Relaxed structures from a DFT study of these cases:
- solid Ho(C5H4SiMe3)3 (C5H4SiMe3 has SMILES C[Si](C)(C)c1cc[cH-]c1); molecular crystal
- gaseous Ho(C5H4SiMe3)3 (C5H4SiMe3 has SMILES C[Si](C)(C)c1cc[cH-]c1)

They can include metastable forms, forms that only their symmetry keeps from distorting, and reference structures, such as a clean host or a free molecule. Many lattices were held, and may come from another functional.

The crystal (HoSi3C24H39), relaxed in rev-vdW-DF2 with the lattice free:
{"group": "Pbca", "cell": {"a": 8.129, "b": 22.008, "c": 28.64}, "sites": [["C", "8c", 0.0324, 0.0886, 0.4887], ["C", "8c", 0.0565, 0.221, 0.2104], ["C", "8c", 0.0567, 0.0832, 0.145], ["C", "8c", 0.0597, 0.5653, 0.8115], ["C", "8c", 0.0661, 0.5972, 0.1485], ["C", "8c", 0.0727, 0.0829, 0.8157], ["C", "8c", 0.0765, 0.2161, 0.7171], ["C", "8c", 0.0928, 0.59, 0.49], ["C", "8c", 0.1371, 0.2311, 0.532], ["C", "8c", 0.1499, 0.7031, 0.58], ["C", "8c", 0.1568, 0.733, 0.0794], ["C", "8c", 0.1838, 0.7463, 0.1861], ["C", "8c", 0.1947, 0.6905, 0.9189], ["C", "8c", 0.2041, 0.1965, 0.1901], ["C", "8c", 0.2062, 0.7456, 0.4199], ["C", "8c", 0.2086, 0.2154, 0.0505], ["C", "8c", 0.213, 0.6699, 0.8716], ["C", "8c", 0.2212, 0.1795, 0.5506], ["C", "8c", 0.2309, 0.0426, 0.5757], ["C", "8c", 0.2328, 0.7251, 0.3733], ["C", "8c", 0.2369, 0.2, 0.7012], ["C", "8c", 0.2398, 0.073, 0.238], ["C", "8c", 0.241, 0.7232, 0.844], ["C", "8c", 0.2467, 0.5374, 0.9032], ["H", "8c", 0.0152, 0.6857, 0.7682], ["H", "8c", 0.0187, 0.1026, 0.9903], ["H", "8c", 0.0239, 0.1264, 0.4634], ["H", "8c", 0.034, 0.2298, 0.5077], ["H", "8c", 0.0374, 0.5915, 0.6628], ["H", "8c", 0.0383, 0.1209, 0.335], ["H", "8c", 0.0402, 0.5481, 0.1495], ["H", "8c", 0.0449, 0.0461, 0.4686], ["H", "8c", 0.0523, 0.1034, 0.1098], ["H", "8c", 0.0539, 0.6953, 0.2806], ["H", "8c", 0.0574, 0.6764, 0.5985], ["H", "8c", 0.0588, 0.7439, 0.1725], ["H", "8c", 0.0607, 0.0376, 0.7997], ["H", "8c", 0.0617, 0.5928, 0.3376], ["H", "8c", 0.0639, 0.0725, 0.6735], ["H", "8c", 0.0656, 0.5906, 0.7784], ["H", "8c", 0.066, 0.0336, 0.1406], ["H", "8c", 0.0708, 0.6104, 0.1115], ["H", "8c", 0.072, 0.5168, 0.8027], ["H", "8c", 0.0734, 0.703, 0.0979], ["H", "8c", 0.0747, 0.1169, 0.7874], ["H", "8c", 0.0798, 0.5425, 0.4782], ["H", "8c", 0.085, 0.5866, 0.9922], ["H", "8c", 0.0986, 0.619, 0.4587], ["H", "8c", 0.1242, 0.0438, 0.5994], ["H", "8c", 0.126, 0.0814, 0.2579], ["H", "8c", 0.1363, 0.5399, 0.9254], ["H", "8c", 0.1463, 0.0491, 0.9252], ["H", "8c", 0.1561, 0.5886, 0.2596], ["H", "8c", 0.158, 0.5512, 0.5969], ["H", "8c", 0.1718, 0.1689, 0.0423], ["H", "8c", 0.1759, 0.6616, 0.9493], ["H", "8c", 0.1992, 0.7173, 0.4511], ["H", "8c", 0.2094, 0.6546, 0.702], ["H", "8c", 0.2383, 0.2241, 0.8064], ["H", "8c", 0.2389, 0.5102, 0.392], ["H", "8c", 0.241, 0.504, 0.0617], ["H", "8c", 0.2474, 0.5234, 0.2333], ["H", "8c", 0.2485, 0.678, 0.3624], ["Ho", "8c", 0.0725, 0.2319, 0.6246], ["Si", "8c", 0.2173, 0.1002, 0.5272], ["Si", "8c", 0.2331, 0.5894, 0.8512], ["Si", "8c", 0.2356, 0.1134, 0.1799]]}

A free molecule (24 C, 39 H, 1 Ho and 3 Si atoms), relaxed in rev-vdW-DF2:
67
pbc="F F F"
H -0.765 -2.867 0.543
H -0.824 -4.219 1.695
H 0.69 -3.314 1.465
H -0.362 -1.962 5.35
H -0.472 -3.644 4.769
H 0.984 -2.675 4.435
H -3.02 -1.257 3.94
H -3.169 -2.924 3.337
H -3.255 -1.561 2.202
H 5.085 3.933 0.542
H 5.41 2.214 0.214
H 4.238 2.677 1.468
H 3.243 3.439 -3.296
H 4.8 2.736 -2.806
H 4.445 4.449 -2.458
H 2.366 5.218 -0.34
H 1.479 3.987 0.587
H 1.135 4.22 -1.145
H -4.531 -0.872 -3.291
H -4.094 -2.475 -3.942
H -3.103 -1.047 -4.334
H -0.683 -2.644 -3.405
H -1.667 -3.999 -2.822
H -0.505 -3.215 -1.728
H -3.097 -2.922 0.214
H -4.109 -3.598 -1.078
H -4.504 -2.009 -0.385
H -0.246 3.031 2.209
H 2.238 1.965 2.169
H 2.202 -2.066 -0.362
H 0.941 -1.265 -2.615
H -0.949 2.976 -1.914
H -2.303 2.646 0.403
H -2.003 1.024 2.533
H 2.002 -0.7 2.457
H 3.433 0.078 0.7
H 1.39 1.369 -2.926
H -0.887 0.608 -3.182
H -3.061 0.068 0.557
C -0.406 -3.212 1.527
C -0.114 -2.633 4.513
C -2.752 -1.929 3.109
C 4.618 2.937 0.468
C 4.008 3.438 -2.502
C 1.939 4.202 -0.39
C -3.686 -1.534 -3.536
C -1.234 -3.027 -2.531
C -3.671 -2.664 -0.688
C -0.002 1.971 2.282
C 1.308 1.41 2.265
C 2.171 -1.048 -0.751
C 1.511 -0.628 -1.944
C -1.367 2.04 -1.545
C -2.09 1.868 -0.328
C -0.922 0.916 2.471
C 1.18 0.013 2.419
C 2.831 0.076 -0.206
C 1.749 0.753 -2.103
C -1.348 0.795 -2.213
C -2.477 0.514 -0.246
C -0.211 -0.321 2.525
C 2.552 1.222 -1.01
C -2.009 -0.184 -1.413
Si -0.884 -2.019 2.91
Si 3.27 2.941 -0.844
Si -2.616 -1.851 -2.018
Ho 0.177 0.55 0.021

A free molecule (24 C, 39 H, 1 Ho and 3 Si atoms), relaxed in rev-vdW-DF2:
67
pbc="F F F"
H 4.206 1.304 1.036
H 3.627 -0.259 0.417
H 2.487 0.879 1.173
H 4.397 1.621 -3.287
H 5.461 1.624 -1.857
H 4.687 0.113 -2.393
H 2.661 3.859 -2.072
H 3.688 3.912 -0.621
H 1.933 3.699 -0.456
H -4.424 -4.963 -1.001
H -4.133 -3.916 0.408
H -3.099 -5.335 0.133
H -2.84 -1.461 -2.872
H -3.962 -1.459 -1.489
H -4.252 -2.541 -2.867
H -2.384 -4.981 -3.371
H -1.057 -5.349 -2.243
H -0.936 -3.954 -3.338
H -0.519 3.354 5.199
H -1.797 2.251 4.629
H -1.569 3.825 3.836
H 1.754 0.243 3.324
H 0.315 0.041 4.355
H 1.599 1.165 4.837
H 0.945 4.345 2.066
H 2.209 3.1 1.906
H 1.936 3.895 3.47
H -1.497 0.638 -3.396
H -0.242 -1.753 -3.268
H 1.959 -2.191 0.904
H 0.012 -1.497 2.645
H -3.606 0.305 0.23
H -2.424 2.177 -1.323
H 0.119 2.482 -2.298
H 2.142 -1.376 -2.075
H 0.78 -3.199 -1.295
H -2.359 -2.081 1.513
H -2.183 0.093 2.499
H -0.268 3.102 -0.005
C 3.37 0.808 0.516
C 4.537 1.198 -2.28
C 2.806 3.427 -1.069
C -3.637 -4.518 -0.371
C -3.464 -2.104 -2.231
C -1.63 -4.53 -2.706
C -1.038 2.979 4.302
C 1.04 0.777 3.97
C 1.431 3.497 2.574
C -0.519 0.451 -2.952
C 0.144 -0.809 -2.886
C 0.886 -2.274 0.73
C -0.141 -1.915 1.653
C -2.695 0.854 0.469
C -2.077 1.847 -0.346
C 0.341 1.421 -2.391
C 1.394 -0.607 -2.265
C 0.264 -2.82 -0.415
C -1.381 -2.223 1.055
C -1.95 0.753 1.665
C -0.942 2.323 0.345
C 1.527 0.779 -1.923
C -1.153 -2.763 -0.254
C -0.833 1.639 1.604
Si 3.051 1.566 -1.186
Si -2.459 -3.466 -1.394
Si 0.169 2.197 3.086
Ho -0.403 -0.201 -0.355
